Simulation summary

Calculations on the gas-phase dissociation tBuSH → (CH3)2CSH + CH3 (parent molecule: tert-butanethiol) with r2SCAN-D4//ωB97X-D3(BJ) (remark: not checked against measurements) yield a bond dissociation energy at 0 K of 3.07 eV. Calculations on the gas-phase dissociation SiMe3(NCO) → SiMe3 + NCO with CCSD(T)//ωB97X-D3(BJ) (remark: not checked against measurements) yield a bond dissociation energy at 0 K of 5.39 eV. With ωB97M-V//ωB97X-D3(BJ), we obtain for the gas-phase dissociation MoO(OMe)2 → MoO(OMe) + OCH3 (remark: not checked against measurements; a ground state's spin is unsure) a bond dissociation energy at 0 K of 3.88 eV. Calculations on W(CO)5(OH2) → W(CO)5 + H2O (gas phase) with B2GP-PLYP-D3(BJ)//ωB97X-D3(BJ) (remark: not checked against measurements) yield a bond dissociation energy at 0 K of 0.97 eV. Calculations on cleavage of the LaO–F bond in gas-phase LaOF with r2SCAN-D4//ωB97X-D3(BJ) (remark: not checked against measurements) yield a bond dissociation energy at 0 K of 6.20 eV. Calculations on the gas-phase dissociation AlH(NHMe) → Al(NHMe) + H with ωB97M-V//ωB97X-D3(BJ) (remark: not checked against measurements) yield a bond dissociation energy at 0 K of 1.64 eV. Calculations on the gas-phase dissociation SbMe2(NHMe) → SbMe2 + NHMe with ωB97M-V//ωB97X-D3(BJ) (remark: not checked against measurements) yield a bond dissociation energy at 0 K of 2.47 eV. Calculations on the gas-phase dissociation CBr2I → CBr2 + I with PBE0-D3(BJ)//ωB97X-D3(BJ) (remark: not checked against measurements) yield a bond dissociation energy at 0 K of 1.94 eV. Calculations on the gas-phase dissociation HfCl2(OMe) → HfCl2 + OCH3 with PBE0-D3(BJ)//ωB97X-D3(BJ) (remark: not checked against measurements) yield a bond dissociation energy at 0 K of 5.18 eV. With B2GP-PLYP-D3(BJ)//ωB97X-D3(BJ), we obtain for the gas-phase dissociation Al(acac)3 → Al(acac)2 + acac (acac: acetylacetonato) (remark: not checked against measurements) a bond dissociation energy at 0 K of 4.71 eV. Calculations on MnH(CO)3 → MnH(CO)2 + CO (gas phase) with r2SCAN-D4//ωB97X-D3(BJ) (remark: not checked against measurements; a ground state's spin is unsure) yield a bond dissociation energy at 0 K of 1.63 eV. Calculations on the gas-phase dissociation VO(OMe)2 → V(OMe)2 + O with B2GP-PLYP-D3(BJ)//ωB97X-D3(BJ) (remark: not checked against measurements) yield a bond dissociation energy at 0 K of 6.28 eV. With B2GP-PLYP-D3(BJ)//ωB97X-D3(BJ), we obtain for the gas-phase dissociation Ir(C5Me5)(cod) → Ir(C5Me5) + cod (cod: 1,5-cyclooctadiene) (remark: not checked against measurements; a ground state's spin is unsure) a bond dissociation energy at 0 K of 5.61 eV. Calculations on the gas-phase dissociation MgH(tBu) → Mg(tBu) + H with ωB97M-V//ωB97X-D3(BJ) (remark: not checked against measurements) yield a bond dissociation energy at 0 K of 2.92 eV. Calculations on cleavage of the RuO3–F bond in gas-phase RuO3F with B2GP-PLYP-D3(BJ)//ωB97X-D3(BJ) (remark: not checked against measurements) yield a bond dissociation energy at 0 K of 2.40 eV. Calculations on Ge(SH)3 → Ge(SH)2 + SH (gas phase) with ωB97M-V//ωB97X-D3(BJ) (remark: not checked against measurements) yield a bond dissociation energy at 0 K of 1.29 eV.